Computed values

Cr1 F5 Mg1 (Immm) by r²SCAN+U -> c-axis hole effective mass 15 mₑ, b-axis hole effective mass 20 mₑ, hole eff. mass (a direction) 49 mₑ
B3 O9 Sc1 Sr3 (R-3) by r²SCAN -> in-plane (ab) hole effective mass 9.5 mₑ, c-axis hole effective mass 6.2 mₑ
Cs3AgCo2Br8 (P-3m1) by r²SCAN+U+rVV10 -> in-plane (ab) hole effective mass 1.4 mₑ, c-axis hole effective mass 49 mₑ
Na3Sr2OsO6 (C2/m) by r²SCAN -> valence-band hole effective mass at an angle of 5° to a 3.6 mₑ, effective hole mass along a direction tilted 5° from the normal to the a–b plane 15 mₑ
CH₆N₈O₅ (P2₁/m) by r²SCAN+rVV10 -> b-axis hole effective mass 11 mₑ, hole effective mass at 14° from [101] 45 mₑ
C6H8BaN6O8 (P-1) by r²SCAN+rVV10 -> valence-band hole effective mass at an angle of 5° to a 17 mₑ, mh* (16° from c) 28 mₑ
C₉H₄FeN₂O₄ (P2₁/c) by r²SCAN+rVV10 -> b-axis hole effective mass 44 mₑ
Cu₂GeS₃ (copper germanium sulfide) (Cmc2₁) by r²SCAN -> c-axis hole effective mass 0.95 mₑ, b-axis hole effective mass 1.3 mₑ, hole eff. mass (a direction) 2.0 mₑ
Cd3 Cl8 V1 (R-3m) by r²SCAN+U+rVV10 -> in-plane (ab) hole effective mass 16 mₑ, c-axis hole effective mass 36 mₑ
Ag1 Hg3 O6 Sb1 (R-3c) by r²SCAN -> in-plane (ab) hole effective mass 6.8 mₑ, c-axis hole effective mass 1.1 mₑ
Bi2 Ca1 Mn2 (P-3m1) by r²SCAN+rVV10 -> in-plane (ab) hole effective mass 0.29 mₑ, c-axis hole effective mass 1.1 mₑ
Br12 Ca5 Ge1 (C2/m) by r²SCAN+rVV10 -> valence-band hole effective mass at an angle of 9° to a 4.2 mₑ, b-axis hole effective mass 4.3 mₑ, effective hole mass along a direction tilted 9° from the normal to the a–b plane 12 mₑ
Au1 Ba1 Pu1 S3 (Cmcm) by r²SCAN -> c-axis hole effective mass 0.63 mₑ, hole eff. mass (a direction) 1.4 mₑ, b-axis hole effective mass 5.9 mₑ
C7H6Cl2O3S (P-1) by r²SCAN+rVV10 -> hole effective mass at 19° from [10−1] 4.3 mₑ, hole effective mass at 10° from [101] 6.5 mₑ
LiTa2SbO8 (Cmmm) by r²SCAN -> hole eff. mass (a direction) 1.8 mₑ, c-axis hole effective mass 1.9 mₑ, b-axis hole effective mass 2.0 mₑ
KPbVO4 (Pnma) by r²SCAN -> b-axis hole effective mass 0.91 mₑ, hole eff. mass (a direction) 1.9 mₑ
F6 Mg1 Rh1 (P312) by r²SCAN -> in-plane (ab) hole effective mass 11 mₑ, c-axis hole effective mass 43 mₑ
RbCo2F6 (C2/m) by r²SCAN+U -> b-axis hole effective mass 2.7 mₑ
Mg1 Se2 Zn1 (Cm) by r²SCAN+rVV10 -> b-axis hole effective mass 0.77 mₑ, hole effective mass at 21° from the a* axis 0.96 mₑ, mh* (21° from c) 1.4 mₑ
Cs2 F8 Ni3 (C2/m) by r²SCAN+U -> hole effective mass at 18° from [10−1] 23 mₑ, hole effective mass at 31° from [101] 44 mₑ
Np1 O9 Rb2 Si3 (P6₃/m) by r²SCAN -> c-axis hole effective mass 5.0 mₑ
MgNiCm₂O₆ (R-3) by r²SCAN+U -> in-plane (ab) hole effective mass 2.9 mₑ, c-axis hole effective mass 4.5 mₑ
C₁₀H₁₉NO (P2₁) by r²SCAN+rVV10 -> hole eff. mass (a direction) 7.1 mₑ
Mn1 O5 Ti2 (Cmcm) by r²SCAN+U -> b-axis hole effective mass 16 mₑ
B1 Ba1 La1 S4 (P2₁/m) by r²SCAN -> b-axis hole effective mass 0.34 mₑ, hole effective mass at 6° from the a* axis 3.5 mₑ, mh* (6° from c) 6.1 mₑ
K5HCl4 (Immm) by r²SCAN+rVV10 -> hole eff. mass (a direction) 3.1 mₑ, b-axis hole effective mass 3.8 mₑ
Br4 Cl2 Se1 Tl2 (I4/mmm) by r²SCAN+rVV10 -> in-plane (ab) hole effective mass 1.2 mₑ, c-axis hole effective mass 3.7 mₑ
In1 K1 O8 Se2 (R-3) by r²SCAN -> in-plane (ab) hole effective mass 7.4 mₑ, c-axis hole effective mass 3.7 mₑ
ZrSnO4 (Cmmm) by r²SCAN -> b-axis hole effective mass 1.7 mₑ, hole eff. mass (a direction) 1.7 mₑ, c-axis hole effective mass 2.0 mₑ
Br1 Cl4 Ga1 Mn1 (C2/m) by r²SCAN+U+rVV10 -> effective hole mass along a direction tilted 17° from the normal to the a–b plane 6.9 mₑ, b-axis hole effective mass 8.3 mₑ, valence-band hole effective mass at an angle of 17° to a 34 mₑ
Ag1 Cl5 Fe1 (C2/c) by r²SCAN+U+rVV10 -> mh* (4° from c) 0.39 mₑ, hole effective mass at 4° from the a* axis 0.78 mₑ
Br1 Lu1 Mo1 O4 (P-1) by r²SCAN -> hole eff. mass (a direction) 0.39 mₑ